Computed values

Calculations on the band of the wag of CH2 bonded to C and N (mixed with the umbrella of CH3 bonded to C; 2 modes per cell) at the reacting site before the step O-H* + O-Hf(NEtMe)3* → (O)2Hf(NEtMe)2* + HNEtMe (earlier: Hf(NEtMe)4 binds at O-H and loses NEtMe as HNEtMe) on amorphous SiO2 with 4.1 OH per nm² (1.5 nm² cell) with r²SCAN+rVV10 (remark: such values missed their lab check in r2SCAN+rVV10; one small patch, and a learned potential made the glass) yield a harmonic band position averaged over modes with intensities as weights of 1372 1/cm. With r²SCAN+rVV10, we obtain for the band of the Si-H stretch of SiH bonded to three Si (one mode per cell) at the reacting site after the step SiH2* → SiH* + H* (bridging neighbouring atoms of two dimers in one row (Si and Ge)) on 2×1 Si(001) surface (clean except at the reaction site) (2.4 nm² cell) (remark: the product may have lower forms) a harmonic frequency ω of 2160 1/cm, a fundamental frequency in the Morse oscillator model of 2080 1/cm and a harmonic wavenumber with deuterium substituted for hydrogen of 1554 1/cm. With r²SCAN+rVV10, we obtain for the band of the rock of NH2 bonded to Si (one mode per cell) at the reacting site after the step N-HfCl3* + NH3 → N-HfCl2(NH2)* + HCl (earlier: HfCl4 binds at N-H and loses Cl as HCl) on β-Si3N4(0001) functionalized with NH2 at 6.0/nm² and NH at 6.0/nm² (1.5 nm² cell) (remark: such values missed their lab check in r2SCAN+rVV10; the product may have lower forms; less sure, as it couples to atoms that were held) a harmonic frequency ω of 916 1/cm. With PBEsol at r²SCAN's lattice, we obtain for Al on Hf's site next to N on O's site in monoclinic HfO2 (P21/c) (charge +3, at a 3-fold site of O, C1 symmetry, local vibrational mode: the highest of 2, mainly a stretch of O-N) (remark: its lab check passed, but had no case like this) a harmonic frequency ω of 1225 1/cm.